Calculated properties

r2SCAN meta-GGA predicts that Ti3SnO8 (Immm) has an average ε∞ of 6.091 and a static refractive index n(0) averaged over directions of 2.468.

r2SCAN+D4 gives Sr2AgO2Br (R-3m) an average ε∞ of 3.631, a static refractive index n(0) averaged over directions of 1.906 and an optical birefringence (extraordinary minus ordinary) of -0.021.

GAM gives Li3Ba2SrP3 (R32) (remark: doubtful) an average ε∞ of 9.135 and a static refractive index n(0) averaged over directions of 3.022.

DFT (PBEsol) gives Y2Pd2O5 (P4_2/m) an average ε∞ of 7.425 and a static refractive index n(0) averaged over directions of 2.725.

DFT (PBEsol) gives Bi2AlGaO6 (Cm) an average ε∞ of 5.639 and a static refractive index n(0) averaged over directions of 2.375.

DFT (PBEsol) gives Rb2ZrCl2Br4 (C2/m) an average ε∞ of 3.497 and a static refractive index n(0) averaged over directions of 1.870.

GAM gives Na5InO4 (C2/m) (remark: doubtful) an average ε∞ of 3.438 and a static refractive index n(0) averaged over directions of 1.854.

r2SCAN+D3(BJ) gives Lu2O2S (P-3m1) an average ε∞ of 4.901, a static refractive index n(0) averaged over directions of 2.214 and an optical birefringence (extraordinary minus ordinary) of -0.017.

DFT (PBEsol) gives NaAgCdGeSe4 (I-4) (remark: doubtful) an average ε∞ of 7.588 and a static refractive index n(0) averaged over directions of 2.755.

As measured, BiVO4 (phase not stated) has a refractive index of 2.45 (at 670 nm, mean index). r2SCAN+D3(BJ)-ATM predicts that tetragonal zircon BiVO4 (I4_1/amd) has an average ε∞ of 5.353, a static refractive index n(0) averaged over directions of 2.314 and an optical birefringence (extraordinary minus ordinary) of 0.319.

In the lab, LaNbO4 (C2/c) shows a refractive index of 2.2 (at 589 nm, greatest principal value). r2SCAN+D3(BJ) gives LaNbO4 (Cmc2_1) an average ε∞ of 5.006 and a static refractive index n(0) averaged over directions of 2.237.

r2SCAN meta-GGA predicts that RbAuSe (Cmcm) has an average ε∞ of 4.378 and a static refractive index n(0) averaged over directions of 2.092.

DFT (PBEsol) gives FrAg3S2 (C2/m) an average ε∞ of 4.936 and a static refractive index n(0) averaged over directions of 2.222.

r2SCAN meta-GGA gives Zn2SSe (P-4m2) (+2.4% biaxial strain in the (001) plane) an average ε∞ of 5.947, a static refractive index n(0) averaged over directions of 2.439 and an optical birefringence (extraordinary minus ordinary) of -0.045.

DFT (PBEsol) gives BaAg2Cl8 (I422) (remark: doubtful) an average ε∞ of 5.003 and a static refractive index n(0) averaged over directions of 2.237.

In the lab, Al2CO (hexagonal, P63mc) shows a refractive index of 2.16 (at 589 nm, along c). DFT (PBEsol) gives Al2CO (R-3m) (remark: doubtful) an average ε∞ of 6.087, an average lattice thermal conductivity at 300 K of 15.20 W/m·K, a phonon thermal conductivity κph in the plane normal to c at 300 K of 15.90 W/m·K, a c-axis lattice thermal conductivity at 300 K of 13.81 W/m·K, an average lattice thermal conductivity of the isotopically pure crystal at 300 K of 15.21 W/m·K and a static refractive index n(0) averaged over directions of 2.467.